Computed values

With r²SCAN, we obtain for WH [P63/mmc] (-3% biaxial strain in the (0001) plane) a lowest zone-centre optic mode frequency (negative when imaginary) of 149.3 cm-1. Calculations on Ag3AuS2 [R32] with GGA-PBEsol yield a bulk elastic modulus of 56 GPa. With HSE06, we obtain for In2 La1 Mg6 [P4/mmm] a formation energy per atom of -0.22 eV per atom. Calculations on As1 Ba3 H3 Mg3 Sb2 [R3] with r²SCAN yield a mh* (harmonic average over directions) of 0.619 m_0, a highest Γ-point phonon frequency of the simulation cell of 1043 cm-1 and an alloy formation enthalpy from the P3m1 parent compounds BaMgAsH and BaMgSbH of 1.850 meV per atom. Calculations on beta-SnTe (uniaxial strain ∥ [001]: -1.5%) with vdW-DF3-opt1 yield an E_strain of 3.439 meV per atom and a longitudinal stress in uniaxial tension (+) or compression (−) of -2.215 GPa. Calculations on N3 Rb1 [R-3m] with PET-MAD-S 1.6 (machine-learned potential) yield an elastic stiffness coefficient c44 of 4.02 GPa, a ν_VRH of 0.347, a polycrystalline P-wave velocity of 3.166 km/s, a transverse elastic wave velocity in the polycrystal of 1.534 km/s and a Debye temperature from elastic wave velocities of 178.7 K. With GGA-PBEsol, we obtain for As1 Li3 [Pm-3n] (at the lattice parameters of Li3P) a mean NN distance of 2.429 Å and an average As-site bond length (12 nearest neighbors) of 2.637 Å. With vdW-DF-cx, we obtain for Cd1 Mg2 Se4 Te2 Zn3 [P1] (remark: doubtful) a mh* (harmonic average over directions) of 0.302 m_0. Calculations on Ag4 Al1 [Cmmm] with HSE06 yield a bulk elastic modulus of 76 GPa. With HSE06, we obtain for Ir8 Pd1 Pt1 [P4/m] a density of states N(E) averaged over approximately EF ± 0.4 eV of 0.808 states/eV per atom, a highest Γ-point phonon frequency of the simulation cell of 214.4 cm-1 and an alloy formation enthalpy from the I4/m parent compounds Ir4Pt and Ir4Pd of -0.664 meV per atom. With r2SCAN+rVV10, we obtain for Al5 Co4 Ru1 [P4/mmm] a formation energy per atom of -0.56 eV per atom. Calculations on N2 Sn1 Sr1 [I-42d] with r²SCAN (remark: without LO-TO splitting) yield a highest Γ-point phonon frequency of 676 cm-1. With HSE06+D3, we obtain for CdI2-type NiO2 a V/N of 10.1 Å3/atom. With GGA-PBEsol, we obtain for As3 Ba1 W1 [C2/m] (at 4.5 GPa) a density of states N(E) averaged over approximately EF ± 0.2 eV of 0.361 states/eV per atom. Calculations on Ta2PtPd [Cmmm] with r²SCAN (remark: without LO-TO splitting) yield a highest Γ-point phonon frequency of 204 cm-1. Calculations on Cu1 Mo1 Rh1 W1 [Pmmm] (at the lattice parameters of WMoRhPt) with MS2 yield a density of states N(E) averaged over approximately EF ± 0.2 eV of 0.981 states/eV per atom and an average Fermi velocity of 3.469 10⁵ m/s.